{"formula": "SiO2(101) (α-cristobalite, 4.9 single silanols/nm²)", "case": "band of the symmetric C-H stretch of CH3 bonded to Si (3 modes per cell) at the reacting site before the step O-SiMe3* + WF6 → O-WF5* + SiMe3F (earlier: SiMe3(NMe2) binds at O-H and loses NMe2 as HNMe2), 1.6 nm² cell", "xc": "PBEsol", "remark": "not checked against measurements", "IR intensity per cell with the field normal to the surface [km/mol]": 1.6}